Computed values

ωB97M-V//ωB97X-D3(BJ) run on gaseous AlF3(py), name: trifluoro(pyridine)aluminium finished: C 2p weight in the excess-electron MO of the relaxed anion = 74 %, N 2p weight in the excess-electron MO of the relaxed anion = 23 %, rms radius of the added electron's orbital at the anion equilibrium geometry = 2.0 Å
ωB97M-V//ωB97X-D3(BJ) run on gaseous Mo(CO)4(SMe2), name: tetracarbonyl(dimethyl sulfide)molybdenum finished: C 2p weight in the excess-electron MO of the relaxed anion = 41 %, Mo 4d weight in the excess-electron MO of the relaxed anion = 24 %, O 2p weight in the excess-electron MO of the relaxed anion = 15 %, C 2s weight in the excess-electron MO of the relaxed anion = 4 %, Mo 5s weight in the excess-electron MO of the relaxed anion = 4 %, proportion of the added electron's orbital lying outside the occupied shells of the free atoms at the optimized anion geometry = 9 %
ωB97M-V//ωB97X-D3(BJ) run on gaseous CF3CO, name: trifluoroacetyl radical finished: C 2p weight in the excess-electron MO of the relaxed anion = 35 %, O 2p weight in the excess-electron MO of the relaxed anion = 33 %, C 2s weight in the excess-electron MO of the relaxed anion = 20 %, F 2p weight in the excess-electron MO of the relaxed anion = 4 %, proportion of the added electron's orbital lying outside the occupied shells of the free atoms at the optimized anion geometry = 8 %, rms radius of the added electron's orbital at the anion equilibrium geometry = 1.5 Å
ωB97M-V//ωB97X-D3(BJ) run on gaseous Rh(hfac)(cod), name: (1,5-cyclooctadiene)(hexafluoroacetylacetonato)rhodium finished: C 2p weight in the excess-electron MO of the relaxed anion = 60 %, O 2p weight in the excess-electron MO of the relaxed anion = 30 %, F 2p weight in the excess-electron MO of the relaxed anion = 4 %, proportion of the added electron's orbital lying outside the occupied shells of the free atoms at the optimized anion geometry = 4 %, rms radius of the added electron's orbital at the anion equilibrium geometry = 2.0 Å
ωB97M-V//ωB97X-D3(BJ) run on gaseous Ru(EtCp)Et(CO)2, name: dicarbonyl(ethyl)(ethylcyclopentadienyl)ruthenium finished: C 2p weight in the excess-electron MO of the relaxed anion = 45 %, Ru 4d weight in the excess-electron MO of the relaxed anion = 26 %, O 2p weight in the excess-electron MO of the relaxed anion = 16 %, C 2s weight in the excess-electron MO of the relaxed anion = 8 %, proportion of the added electron's orbital lying outside the occupied shells of the free atoms at the optimized anion geometry = 5 %, rms radius of the added electron's orbital at the anion equilibrium geometry = 2.1 Å
ωB97M-V//ωB97X-D3(BJ) run on gaseous SiH2(py), name: dihydrido(pyridine)silicon finished: C 2p weight in the excess-electron MO of the relaxed anion = 72 %, N 2p weight in the excess-electron MO of the relaxed anion = 23 %, rms radius of the added electron's orbital at the anion equilibrium geometry = 2.0 Å
ωB97M-V//ωB97X-D3(BJ) run on gaseous Hacac, name: acetylacetone (enol) (remark: more diffuse functions might bind the anion more; the ion is at best metastable) finished: C 2p weight in the excess-electron MO of the relaxed anion = 61 %, O 2p weight in the excess-electron MO of the relaxed anion = 23 %, H 1s weight in the excess-electron MO of the relaxed anion = 10 %, proportion of the added electron's orbital lying outside the occupied shells of the free atoms at the optimized anion geometry = 6 %, rms radius of the added electron's orbital at the anion equilibrium geometry = 2.1 Å
ωB97M-V//ωB97X-D3(BJ) run on gaseous W(CO)4(SMe2), name: tetracarbonyl(dimethyl sulfide)tungsten finished: C 2p weight in the excess-electron MO of the relaxed anion = 41 %, W 5d weight in the excess-electron MO of the relaxed anion = 24 %, O 2p weight in the excess-electron MO of the relaxed anion = 16 %, C 2s weight in the excess-electron MO of the relaxed anion = 4 %, proportion of the added electron's orbital lying outside the occupied shells of the free atoms at the optimized anion geometry = 10 %, rms radius of the added electron's orbital at the anion equilibrium geometry = 2.2 Å
ωB97M-V//ωB97X-D3(BJ) run on gaseous HfCl4(CO), name: carbonyltetrachlorohafnium finished: C 2p weight in the excess-electron MO of the relaxed anion = 36 %, Hf 5d weight in the excess-electron MO of the relaxed anion = 27 %, O 2p weight in the excess-electron MO of the relaxed anion = 20 %, Cl 3p weight in the excess-electron MO of the relaxed anion = 10 %, proportion of the added electron's orbital lying outside the occupied shells of the free atoms at the optimized anion geometry = 8 %, rms radius of the added electron's orbital at the anion equilibrium geometry = 1.9 Å
ωB97M-V//ωB97X-D3(BJ) run on gaseous CH2Ph, name: benzyl radical finished: C 2p weight in the excess-electron MO of the relaxed anion = 99 %, rms radius of the added electron's orbital at the anion equilibrium geometry = 2.3 Å
ωB97M-V//ωB97X-D3(BJ) run on gaseous Pt(MeCp)Me2, name: dimethyl(methylcyclopentadienyl)platinum finished: C 2p weight in the excess-electron MO of the relaxed anion = 46 %, Pt 5d weight in the excess-electron MO of the relaxed anion = 45 %, Pt 6s weight in the excess-electron MO of the relaxed anion = 5 %, rms radius of the added electron's orbital at the anion equilibrium geometry = 2.0 Å
ωB97M-V//ωB97X-D3(BJ) run on gaseous Cu(hfac), name: (hexafluoroacetylacetonato)copper finished: C 2p weight in the excess-electron MO of the relaxed anion = 59 %, O 2p weight in the excess-electron MO of the relaxed anion = 30 %, F 2p weight in the excess-electron MO of the relaxed anion = 4 %, proportion of the added electron's orbital lying outside the occupied shells of the free atoms at the optimized anion geometry = 4 %, rms radius of the added electron's orbital at the anion equilibrium geometry = 2.0 Å
ωB97M-V//ωB97X-D3(BJ) run on gaseous Hf(OMe)4(CO), name: carbonyltetramethoxohafnium finished: C 2p weight in the excess-electron MO of the relaxed anion = 52 %, O 2p weight in the excess-electron MO of the relaxed anion = 27 %, Hf 5d weight in the excess-electron MO of the relaxed anion = 15 %, proportion of the added electron's orbital lying outside the occupied shells of the free atoms at the optimized anion geometry = 5 %, rms radius of the added electron's orbital at the anion equilibrium geometry = 1.7 Å
ωB97M-V//ωB97X-D3(BJ) run on gaseous RuH2(CO)3, name: tricarbonyldihydridoruthenium finished: C 2p weight in the excess-electron MO of the relaxed anion = 40 %, Ru 4d weight in the excess-electron MO of the relaxed anion = 19 %, O 2p weight in the excess-electron MO of the relaxed anion = 15 %, H 1s weight in the excess-electron MO of the relaxed anion = 12 %, Ru 5s weight in the excess-electron MO of the relaxed anion = 6 %, proportion of the added electron's orbital lying outside the occupied shells of the free atoms at the optimized anion geometry = 6 %
ωB97M-V//ωB97X-D3(BJ) run on gaseous RhH(CO)3, name: tricarbonylhydridorhodium finished: C 2p weight in the excess-electron MO of the relaxed anion = 33 %, Rh 4d weight in the excess-electron MO of the relaxed anion = 22 %, H 1s weight in the excess-electron MO of the relaxed anion = 20 %, O 2p weight in the excess-electron MO of the relaxed anion = 13 %, Rh 5s weight in the excess-electron MO of the relaxed anion = 4 %, proportion of the added electron's orbital lying outside the occupied shells of the free atoms at the optimized anion geometry = 6 %
ωB97M-V//ωB97X-D3(BJ) run on gaseous IrCp(CO)(PF3), name: carbonyl(cyclopentadienyl)(trifluorophosphine)iridium finished: C 2p weight in the excess-electron MO of the relaxed anion = 33 %, Ir 5d weight in the excess-electron MO of the relaxed anion = 30 %, P 3s weight in the excess-electron MO of the relaxed anion = 10 %, O 2p weight in the excess-electron MO of the relaxed anion = 5 %, P 3p weight in the excess-electron MO of the relaxed anion = 4 %, proportion of the added electron's orbital lying outside the occupied shells of the free atoms at the optimized anion geometry = 8 %